First-principles data

At the HSE06+D3(BJ) level, 3R-MoS2 (space group R3m) (+3% uniaxial strain along [0001]) shows a calculated minimum direct band gap of 2.196 eV.

According to HISS+SOC, orthorhombic Cu<sub>3</sub>TaS<sub>2</sub>Te<sub>2</sub> (space group #35) (-3% uniaxial strain along [010]) has a calculated minimum direct band gap of 2.489 eV.

At the r²SCANh level, orthorhombic Au<sub>2</sub>InGaO<sub>4</sub> (space group #51) (remark: doubtful) shows a calculated minimum direct band gap of 0.940 eV.

According to HISS, Ga2Te3 (space group I41md) (+0.75% biaxial strain in the (001) plane) has a calculated minimum direct band gap of 2.123 eV.

According to HSE06, monoclinic Cs<sub>2</sub>NaInBr<sub>4</sub> (space group #10) has a calculated minimum direct band gap of 3.828 eV.

According to SCAN, tetragonal Ru<sub>2</sub>Ge<sub>3</sub> (at 3 GPa) has a calculated minimum direct band gap of 0.393 eV. Measurements on Ru2Ge3 (tetragonal (high-temperature), P-4c2) at ambient pressure find a band gap of 0.34 eV (high-temperature phase, from resistivity, resistivity vs temperature).

At the HSE06 level, tetragonal CdAs<sub>2</sub> (space group #96) shows a calculated minimum direct band gap of 1.493 eV.

According to r²SCAN, AuBa2N (space group #166) (in the Sr2AuN lattice) has a calculated minimum direct band gap of 0.515 eV.

According to HSE06, thortveitite-type In2Ge2O7 (space group C2/m) (+2.4% shear strain between [100] and [010]) has a calculated minimum direct band gap of 3.884 eV, a strain energy of 1.195 meV atom⁻¹ and a shearing stress of 1.231 GPa. Experiment gives unstrained In2Ge2O7 (C2/m) a band gap of 4.43 eV.

At the r²SCAN+rVV10 level, orthorhombic MgCd<sub>2</sub>S<sub>2</sub>Se (space group #44) (at 1 GPa) shows a calculated minimum direct band gap of 1.947 eV.

At the BEEF-vdW level, Cd5ZnS6 (space group P3m1) shows a calculated minimum direct band gap of 1.138 eV.

According to rMS-RPBEl, orthorhombic Sr<sub>2</sub>PtO<sub>4</sub> (space group #65) has a calculated minimum direct band gap of 1.270 eV.

At the HSE06 level, rhombohedral NaCaSeCl (space group #160) (on the lattice of NaSrSeCl) shows a calculated minimum direct band gap of 3.613 eV.

At the HSE06 level, rhombohedral BaSr<sub>2</sub>In<sub>4</sub>O<sub>9</sub> (space group #155) shows a calculated minimum direct band gap of 3.057 eV.

According to MGGAC, tetragonal ZnIn<sub>2</sub>SnSb<sub>4</sub> (space group #121) has a calculated minimum direct band gap of 0.972 eV.

According to HSE06, cubic BaSrGe (space group #216) (on the lattice of BaSrSi) has a calculated minimum direct band gap of 0.557 eV.